First-principles data

Within HSE06 ΔSCF on r2SCAN geometries, the Hf(Al)-Li(Al) associate in AlN (charge -1, atom: Li with 4 N at 1.98 to 2.08 Å, part of the defect) (remark: such values missed their lab check, which had only other elements) is found to have a core-level Li 1s binding-energy shift (relative to Li on Al's site at charge -2) of 0.62 eV. Li on Ga's site next to Sc on Ga's site in wurtzite GaN (P63mc) (charge -2, atom: Li with 4 N at 2.01 to 2.05 Å, part of the defect) was studied in r2SCAN ΔSCF (remark: such values missed their lab check, which had only other elements), where its core-level Li 1s binding-energy shift (relative to Li on Ga's site at charge -2) equals 0.07 eV, its initial-state part of the Li 1s shift (relative to Li on Ga's site at charge -2) equals 0.09 eV and its final-state (screening) part of the Li 1s shift (relative to Li on Ga's site at charge -2) equals -0.02 eV.